According to r2SCAN+rVV10, EtSH adsorbed on hydroxylated monoclinic HfO2(-111), with 2.3 terminal OH and 2.3 bridging OH per nm² (coverage 0.76 per nm², intact) has a net QTAIM charge of the adsorbate of 0.04 e and a vacuum energy level shift on adsorption of -0.30 eV.